Simulation summary

Within hybrid DFT (HSE06), a Si dangling bond (backed by three C) with P in place of the Si near the interface of Al2O3 on 4H-SiC(0001) (0.9 Å into the 4H-SiC from interface 1, the Si face, (0001), of 4H-SiC against Al2O3) (remark: one site in one model; this method missed its lab check) is found to have an A_iso(P3̄1) at the site of maximum spin density, q = -1 of 487.5 MHz.